DFT results

Calculations on a surface Al atom (bonded to 6 Ni and 2 Al, and to C of the adsorbate; 0.2 Å above the adsorbate-free surface's top heavy atom) beside intact adsorbed CF3 on bare NiAl (110) substrate (coverage 1.08 per nm²) with r2SCAN+rVV10 (remark: at best metastable, as a reacted form is lower) yield an Al-Ni bond length (min) of 2.54 angstrom, a largest bond length d(Al–Ni) of 2.65 angstrom, a minimum Al–Al bond length of 2.89 angstrom, a largest bonded Al–Al distance of 2.90 angstrom and an Al–C(ads) bond length of 2.08 angstrom.